Computed values

compound, space group, case, theory, remark, result
CdGaITe2, #8, -, DD-RSH-CAM with spin-orbit coupling, -, calculated energy gap 2.09 eV
CoMnGaCrN4, P4/nmm, -, r²SCAN, -, ρ 6.87 g/cm³; signed distance to the hull of all other phases (positive above) 215 meV per atom; cohesive energy of the solid 4.49 eV atom⁻¹; DOS at the Fermi level 0.15 per eV per atom
AlHfO6V, #13, -, r²SCAN, -, heat of formation -3.12 eV atom⁻¹
BiF6KTl, #47, (132) slab, r²SCAN, -, surface formation energy 0.26 J/m2
Hg3AsSe4I, P63mc, (0001) surface, r2SCAN+rVV10, may be polar, surface formation energy 0.24 J/m2
CoFeSc, #74, -, r²SCAN, -, ρ 6.20 g/cm³; signed distance to the hull of all other phases (positive above) -4 meV per atom; cohesive energy of the solid 4.75 eV atom⁻¹; DOS at the Fermi level 0.50 per eV per atom
SnNb2O7, Pnna, -, r2SCAN+rVV10, -, ρ 5.77 g/cm³; signed distance to the hull of all other phases (positive above) 37 meV per atom; cohesive energy of the solid 6.30 eV atom⁻¹
BiCrMg2, #65, -, r2SCAN+rVV10, -, heat of formation -0.12 eV atom⁻¹
MoN5W2, #8, -, r²SCAN, -, ρ 10.66 g/cm³; cohesive energy of the solid 6.16 eV atom⁻¹; DOS at the Fermi level 0.05 per eV per atom
CoIn9Pd5, #157, -, r²SCAN, -, ρ 9.18 g/cm³; signed distance to the hull of all other phases (positive above) 38 meV per atom; cohesive energy of the solid 3.56 eV atom⁻¹; DOS at the Fermi level 0.29 per eV per atom
AsC4Ta2TiV2, #194, -, r²SCAN, -, modulus of elasticity in shear 181.3 GPa; elastic modulus (E) 438 GPa
Mg4O5Sr, #166, -, r²SCAN, -, magnetization M 0.00 μB/atom